crystal & space group & functional & result \\
\hline
monoclinic LiCa$_2$SiN$_3$ & C2/m & DD-r2SCANH & DD-r2SCANH minimum direct gap minus fundamental gap 0.27 eV \\
monoclinic Sb$_2$O$_2$(SO$_4$) & C2 & the Bethe-Salpeter equation (on r2SCAN's bands) & BSE-calculated electron–hole binding energy of the lowest-lying spin-singlet exciton 0.918 eV; splitting between the lowest singlet and the lowest bright exciton 0.000 meV; splitting between the lowest singlet and the first non-dark singlet 0.000 meV; total oscillator strength per unit volume of the lowest-energy bright exciton 2.52 per nm³; polarization-maximized oscillator strength of the lowest bright excitonic transition 7.5 per nm³; ΔE$_{ST}$ 803.7 meV \\